Calculated properties

Ba2RhCu (R3m) by r2SCAN+rVV10 -> unscreened Drude plasma frequency ħω_p 2.03 eV, smallest eigenvalue of the unscreened plasma frequency tensor 1.77 eV, position of the lowest plasmon resonance 7.62 eV, solar absorptance of an opaque sample 52 %, VLT (10 nm film) 34 %, bandwidth of hyperbolic dispersion 0.00 eV
Ta14NbIr (Cmmm) by r2SCAN meta-GGA -> interband ε2 at 3 eV 16, interband ε2 at 5 eV 14
Rb3PaNp3S8 (R-3m) by HSE06 hybrid DFT -> calculated lowest direct bandgap 1.41 eV
La3LuBeS7 (P63) by r2SCAN meta-GGA -> G 31.6 GPa, E-modulus 79.1 GPa, Poisson ratio 0.25, density ρ 4.82 g/cm^3, bulk modulus B 53.3 GPa, A^U 0.05
C7H12Cl3NO4S (P-1) by r2SCAN with spin–orbit coupling -> energy separation of the spin-split valence bands 0.00 meV, valence-band spin-splitting strength αv 0.00 eV Å, spin-splitting energy ΔE (CB) 0.00 meV, spin-splitting parameter α of the conduction band 0.00 eV Å
Rb2Pu3O8(SeO3)2 (P-1) by r2SCAN+U -> calculated lowest direct bandgap 1.55 eV, calculated energy gap including spin-orbit interaction 1.45 eV
C11H19NO (P21) by r2SCAN+rVV10 -> b-axis hole mass mh,b 2.6 m0, mh at 8° to the (100) plane normal 3.7 m0, mh at 8° to [001] 8.8 m0
SrFe4Sn6 (Fmm2) by r2SCAN meta-GGA -> Fe–Fe nearest-neighbor distance 2.43 Å, closest Fe–Sn contact distance 2.57 Å, closest Sr–Sn contact distance 3.41 Å
beta-Rb2C2O4 by r2SCAN meta-GGA -> principal EFG component Vzz at the Rb site 2.44 ×10²¹ V/m², quadrupole asymmetry parameter for rubidium 0.32, Rb quadrupolar coupling constant CQ (absolute value) 7.86 MHz, highest Rb NQR frequency 4.00 MHz, principal EFG component Vzz at the C site 3.85 ×10²¹ V/m², quadrupole asymmetry parameter for carbon 0.19
Cs2AgCmBr6 (Fm-3m) by r2SCAN+rVV10 -> electron occupation of the 5p subshell per cesium atom 6.0, occupied Cs 5p band center relative to the valence band maximum -7.53 eV, electron occupation of the 4d subshell per silver atom 9.9, occupied Ag 4d band center relative to the valence band maximum -2.15 eV, Cm 6d orbital occupancy per atom 1.9, Cm 5f orbital occupancy per atom 7.2
EuAl3(BO3)4 (C2) by r2SCAN meta-GGA -> on-site magnetic moment m_Eu 5.97 Bohr magnetons
MoRh2Zn2 (Cmmm) by r2SCAN meta-GGA -> interband ε2 at 3 eV 19, interband ε2 at 5 eV 7.9
MnAlO(PO4) (P21/c) by r2SCAN+U -> TCW -16 K
La4GeBi2 (I-42d) by r2SCAN+rVV10 -> incompressibility 50 GPa
Sr3Ag2In9 (Immm) by r2SCAN meta-GGA -> G 27.2 GPa, E-modulus 68.3 GPa, Poisson ratio 0.25, density ρ 6.78 g/cm^3, bulk modulus B 46.1 GPa, A^U 0.39
CsNa3TiO4 (P-1) by r2SCAN meta-GGA -> cell volume per atom 16.5 Å^3/atom
YZr2Cu (P4mm) by r2SCAN meta-GGA -> worst-axis resistivity scaling figure of merit ρ0 × λ 40.8 ×10⁻¹⁶ Ω m²
ScMnCoGe2 (I-4m2) by r2SCAN meta-GGA -> on-site magnetic moment m_Sc -0.06 Bohr magnetons, on-site magnetic moment m_Mn 3.15 Bohr magnetons, on-site magnetic moment m_Co 1.06 Bohr magnetons, on-site magnetic moment m_Ge -0.06 Bohr magnetons
AgZn5 (Amm2) by r2SCAN meta-GGA -> Ag 4d partial density of states at the Fermi level per eV per Ag atom 0.027, Zn 3d partial density of states at the Fermi level per eV per Zn atom 0.005
NaLaRhH5 (P4/nmm) by r2SCAN meta-GGA -> average Bader charge of Na 0.87 e, average Bader charge of La 1.65 e, average Bader charge of Rh -0.44 e, average Bader charge of H -0.42 e
Fe3CoPt4 (Pmma) by r2SCAN meta-GGA -> Fermi-level density of states g(EF) in the presence of SOC 0.63 per eV per atom, E_coh (SOC) 5.16 eV/atom
PbCo(SeO3)2 (Pna21) by r2SCAN+U -> effective electron mass in the c direction 2.3 m0, electron effective mass along b 4.0 m0, a-axis electron effective mass 20 m0
Sr2CuIn7 (P-4m2) by r2SCAN meta-GGA -> density of electronic states at εF 0.26 per eV per atom
Pt2SnSb (Pmma) by r2SCAN meta-GGA -> real dielectric function ε1(633 nm) -11, imaginary part of the dielectric function at 633 nm 16